compound	space group	functional	result	lab value
Mg$_2$Au$_5$Al	Pbam, No. 55	DFT (r2SCAN)	Mg-site V$_{zz}$ 0.27 ×10²¹ V/m²; Mg-site field-gradient asymmetry parameter 0.30; magnitude of e²qQ/h at the Mg site 1.31 MHz; Mg NQR frequency ν$_{NQR}$ (highest line) 0.387 MHz; Al-site V$_{zz}$ 1.07 ×10²¹ V/m²; Al-site field-gradient asymmetry parameter 0.66	-
C11H12O7S	P21/m	r2SCAN with spin–orbit coupling	energy separation of the spin-split valence bands 0.00 meV; VB spin-splitting coefficient α 0.00 eV Å; conduction-band spin splitting 0.00 meV; spin-splitting coefficient α$_{CB}$ 0.00 eV Å	-
FeRh$_5$Ir$_2$	I4/mmm, No. 139	DFT (r2SCAN)	average volume per atom 13.7 A^3/atom	-
Na$_3$Np$_2$NbN$_6$	P$\bar{1}$, No. 2	r2SCAN shifted to the HSE06 gap	589 nm refractive index for polarization 33° off the c-axis 2.38; index of refraction at 32° to the b-axis for a wavelength of 589 nm 2.79; refractive index n at 35° from [100] (λ = 589 nm) 3.23	-
RbBiS$_2$	R3m, No. 160	r2SCAN shifted to the HSE06 gap with spin–orbit coupling	computed E$_{onset}$ − E$_g$ 0.41 eV; direct absorption onset at α = 10 μm⁻¹ 2.28 eV; direct contribution to the absorption coefficient at 589 nm 3.6 per μm; ideal solar cell efficiency for a 0.5 μm thick absorber with direct absorption only 18.2 %	-
Fe$_4$Co$_8$GaGe$_3$	R$\bar{3}$m, No. 166	DFT (r2SCAN)	gallium site moment -0.05 Bohr magnetons	-
MgAg4Zn2Ga2	C2/m	DFT (r2SCAN)	imaginary part of the interband dielectric function at 3 eV 8.3; imaginary part of the interband dielectric function at 5 eV 2.9	-
C6H6AgClO4	Cmcm	r2SCAN+rVV10	m$_e$* (DOS) 1.1 mₑ; electron effective density of states (Nc) at 300 K 2.7e+19 per cm³; energy separation to the next conduction band 0.70 eV; hole mass 2.4 mₑ; hole DOS effective mass 7.5 mₑ; effective density of states in the valence band at 300 K 5.1e+20 per cm³	-
K$_4$Si$_{23}$ clathrate	-	DFT (r2SCAN)	bulk modulus B$_0$ 80 GPa	bulk modulus = 86 GPa (clathrate, 298 K, XRD)
ν-dysprosium borate	P$\bar{1}$, No. 2	DFT (r2SCAN)	elastic shear modulus 60.6 GPa; Young's modulus of elasticity 154 GPa; Poisson's ratio 0.27; D$_{calc}$ 6.66 g/cc; K 82.4 GPa; universal elastic anisotropy index 3.3	density = 7.113 g/cm³ (χ-DyBO3 (triclinic), polymorph made under high pressure)
VP$_5$O$_{15}$	Pc, No. 7	r2SCAN+rVV10	formation energy from the elements -2.15 eV/atom	-
BiScS$_3$	R3c, No. 161	DFT (r2SCAN)	splitting of the top two valence bands 0.22 eV	-